DFT results

HISS gives the (11-20) surface of SrMg2As2 (P-3m1) (17.6 Å film) (remark: doubtful: it includes the strain energy of another functional's geometry) a surface formation energy of 0.86 J/m^2.
rev-vdW-DF2 gives Cu₂CdSiSe₃Te (010) (Cm) (4.1 Å film) (remark: doubtful: it includes the strain energy of another functional's geometry) a surface formation energy of 0.47 J/m^2.
HSE06 predicts that K₂NaTiOF₅ (100) (I4mm) (8.8 Å film) has an EA of 2.17 eV.
PET-OMAD-S (machine-learned potential) gives neutral antisite Pd on the Ga sublattice (Pd_{Ga}) in Y₂Pd₂Ga (P4/mbm) (30-atom cell, from the pure elements) an E_f of 0.07 eV.
PBEsol gives the neutral Al vacancy (V_{Al}) (site 2 of 2) in LaFeAl₂O₆ (R3) (40-atom cell, from the pure elements) (remark: not the ground state) an E_f of 8.33 eV.
PBEsol predicts that substitutional Ca on the Sr site (Ca_{Sr}) in α-Sr₂VO₄ (1 in 10) has a substitution energy of 0.05 eV.
HSE06 predicts that SrPtPoO₆ (112̄0) (P312) (8.1 Å film) has a mean nearest-neighbor separation of 2.005 Å, an extent of the slab's atomic coordinates along the surface normal of 7.325 Å and a min. internuclear distance of 1.854 Å.
M06-SX gives AlIn₃N₄ (Amm2) a theoretical band gap of 1.61 eV.
MGGAC predicts that Ca₂Zn₃InGa₄ (P4̄m2) has a DOS near EF (about ±0.4 eV) of 0.286 states/eV per atom.
r2SCAN predicts that Si substituting for Al in NbPd2Al (P4/mmm) (1 in 8) has a substitution energy of 0.94 eV.
LDA gives substitutional Ir on the Al site (Ir_{Al}) (11-fold site) in Pt₂Al₃ (P3̄m1) (1 in 27) a DOS near EF (about ±0.4 eV) of 0.259 states/eV per atom.
HSE06 gives CuZnP₂O₇ (C2/c) a cell parameter a of 9.543 Å, a cell parameter along the b axis of 8.224 Å, a c lattice constant of 6.749 Å, a density of 4.175 g/cm^3, a mean nearest-neighbor separation of 1.602 Å and a lattice parameter β (conventional cell) of 114.5 deg.
r2SCAN gives YNi₄In (F4̄3m) a cell parameter a of 6.988 Å. When it is measured, a = 7.034 Å (MgCu4Sn type).
vdW-DF3-opt1 predicts that Ta3Au2 (I4/mmm) has a DOS near EF (about ±0.4 eV) of 0.598 states/eV per atom.
r2SCAN predicts that the neutral Pd vacancy (V_{Pd}) (next to 3 Ag, 6 Pd and 5 Sc) in Sc₃Pd₄Ag (R3̄m) (32-atom cell) has a DOS near EF (about ±0.4 eV) of 0.563 states/eV per atom.
LDA predicts that WMo₄Ge₁₀ (001) (Fmmm) (11.7 Å film) (remark: doubtful: it includes the strain energy of another functional's geometry) has a surface formation energy of 2.04 J/m^2.
PBEsol gives La₅Cu₄Zn (101) (P4/mmm) (3.5 Å film) a surface formation energy of 1.16 J/m^2.
HSE06 predicts that ScVB₄ (112̄0) (P6/mmm) (4.5 Å film) has a DOS near EF (about ±0.2 eV) of 0.360 states/eV per atom.
HISS gives the (100) surface of BaAg2GeS4 (I222) (10.0 Å film) (remark: doubtful: a label or description may not fit the structure that was computed) an EA of 3.59 eV.
HSE06 gives Ba₃CuIn (C2/m) a theoretical band gap of 0.00 eV.
PET-MAD-S 1.6 (machine-learned potential) predicts that Zn substituting for Cd in CuCd2GaTe4 (I-42m) (1 in 8) has a substitution energy of -0.04 eV.
r²SCAN+rVV10 gives the (111) surface of YGa3 (Pm-3m) (14.6 Å film) (remark: doubtful: it includes the strain energy of another functional's geometry) a surface formation energy of 1.11 J/m^2.
r2SCAN predicts that the neutral Al vacancy (V_{Al}) (next to 8 Al and 4 Ta) in TaCuAl₆ (P4/mmm) (32-atom cell, from the pure elements) has an E_f of 1.08 eV.
BEEF-vdW gives neutral antisite Al on the Cu sublattice (Al_{Cu}) in Ti₄CuAl (P4/mmm) (24-atom cell) a DOS near EF (about ±0.4 eV) of 1.010 states/eV per atom.